- tetragonal HgScInSnS6 (I41md, tetragonal), Ag_i center: r2SCAN+rVV10 volume that one added Ag atom takes up 10.0 Å³, change of the cell's net moment with one Ag atom added 0.00 μB
- α-Mg2C3, B_C center: the study of a defect (r2SCAN+rVV10, against HSE06's band edges, with one trapped carrier's self-interaction removed) defect's formation energy in mid-gap, under the growth that favours it 0.41 eV
- orthorhombic ScRhMo2O8 (Immm, orthorhombic): r2SCAN+U shear modulus 96 GPa, Young's modulus 253 GPa
- Pd4InAl (Pmc21), (010) surface: r2SCAN (remark: on (010), next to Pd) barrier to splitting gaseous H2 in r2SCAN 0.09 eV, barrier to splitting adsorbed H2 in r2SCAN 0.27 eV, transition-state energy for splitting H2 in r2SCAN 0.09 eV, energy of H2's fragments side by side in r2SCAN -0.54 eV